First-principles data

C2/m Nb2Se(001) on Fm-3m NaCl(100)
functional: r2SCAN+rVV10 with HSE06 band edges
remark: this method failed a lab check: a barrier's change between two metals on one substrate
n-SBH: 2.39 eV
p-SBH: 4.30 eV

Pm-3m HoHg(111) deposited on P63mc AlN(10-10), lattice match 2
functional: r2SCAN+rVV10
remark: this method failed a lab check: work of separation
interfacial work of separation: 2.21 J/m²

Lu2Zr4Ga3N3 (Cmcm), (110) surface
functional: r²SCAN
surface energy σ: 1.74 J/m²

P63mc CdBr2(0001) [4H polytype] with a Fm-3m Au(111) overlayer
functional: r2SCAN+rVV10 with HSE06 band edges
remark: this method failed a lab check: a barrier's change between two metals on one substrate
n-SBH: 0.715 eV
p-SBH: 3.17 eV

spinel ZnIn2O4 (Fd-3m)
functional: r²SCAN
crystallographic density Dx: 6.71 g cm⁻³
energy above the convex hull of competing phases: 33 meV/atom
crystal binding energy relative to isolated atoms: 4.28 eV/atom

Fm-3m DyH2(110) deposited on F-43m ZnS(110)
functional: r2SCAN+rVV10
remark: this method failed a lab check: work of separation
interfacial work of separation: 1.57 J/m²

Fm-3m CaS(100) on Fm-3m NiO(100)
functional: r2SCAN+rVV10
interfacial work of separation: 0.722 J/m²
shortest interatomic distance across the interface: 2.60 Å
interface dipole Δ: -0.878 eV

Pca21 ZrO2(210) deposited on P63mc ZnO(11-20)
functional: r2SCAN+rVV10
interfacial work of separation: 1.51 J/m²
shortest interatomic distance across the interface: 1.97 Å
interface dipole Δ: 0.303 eV

TaWCo6 (#187)
functional: PBEsol
bulk modulus B: 296 GPa

F-43m ZnSe(110) deposited on Pnma SrZrO3(001)
functional: r2SCAN+rVV10
interfacial work of separation: 1.11 J/m²
shortest interatomic distance across the interface: 1.95 Å
interface dipole Δ: 1.77 eV

film of F-43m GaSb(110) on Fm-3m Li2Se(110)
functional: r2SCAN+rVV10 with HSE06 band edges
ΔEv (GaSb relative to Li2Se): 2.41 eV
ΔEc (GaSb relative to Li2Se): -0.656 eV

PdSe2/MoS2 heterobilayer
functional: r2SCAN+rVV10 with HSE06 band edges
remark: this method failed a lab check: barrier for holes
ΔEv (MoS2 relative to PdSe2): -0.230 eV